DFT results

compound & space group & theory & unscreened plasma energy of free electrons [eV] & least unscreened plasma energy over polarisations [eV] & lowest plasmon [eV] & sunlight absorbed by an opaque piece [%] & daylight through a 10 nm film [%] & width of hyperbolic range [eV] \\
\hline
ZnCuTi$_4$N$_2$ & P$\bar{6}$m2 & r2SCAN & 3.24 & 1.86 & 15.67 & 44 & 26 & 0.00 \\